compound  space group  theory  remark  E_f [eV/atom]  expt.
Zr2Ti2PbGa  I4mm  PBEsol  -  -0.34  -
Ni3In2Bi  P6/mmm  SCAN+rVV10  -  -0.08  -
TaPd  P4/mmm  LDA  -  -0.35  -
RbKCu2Se2  P-3m1  LDA  -  -0.67  -
Ti3Ir  Immm  RPA@r²SCAN  -  -0.55  -
BaTiV2O8  P-3m1  r2SCAN  -  -3.01  -
Na4ZnAs2  R-3m  r2SCAN  -  -0.55  -
Co2ZnSn  Fm-3m  PET-OMat-S (machine-learned potential)  -  -0.02  -
WAlO4  P21/c  LDA  doubtful: it includes the strain energy of another functional's geometry  -2.75  -
HfRhPdAg  Pmmm  PBEsol  -  -0.62  -
Pt2InGa  P4/mmm  PBEsol  -  -0.46  -
TaWSiC3  P3m1  RPA@PBEsol  doubtful: it includes the strain energy of another functional's geometry  0.23  -
Mg2CuAlSe4  I-42m  PBEsol  -  -0.89  -
Tl2MnSnS4  I-42m  r²SCAN+rVV10  doubtful: it includes the strain energy of another functional's geometry  -0.71  -
LiTiPdGa  F-43m  RPA@r²SCAN  -  -0.60  -
KSbF6  R-3  r2SCAN  -  -2.78  -
SrCuIn3  I4mm  HSE06  doubtful: it includes the strain energy of another functional's geometry  -0.35  -
HgSe  P42/mnm  PBEsol  -  -0.17  HgSe (F-43m): formation enthalpy = -10.35 kcal/mol (298 K)
TaTiN2  P321  r2SCAN  -  -1.50  -
Cu2ZnGeSeS2Te  Cm  PET-MAD-S 1.6 (machine-learned potential)  -  -0.43  -
Bi2In2S  R-3m  SevenNet-l3i5 (machine-learned potential)  doubtful: it relaxed to a cell whose proportions differ from the given one's by over 8%  0.08  -
Pb3SnSeTe3  P4/mmm  r2SCAN  -  -0.47  -
Ge2Sn3  R3m  LDA  -  0.05  -
Zn3CdSe4  P-43m  LDA  doubtful: it includes the strain energy of another functional's geometry  -0.61  -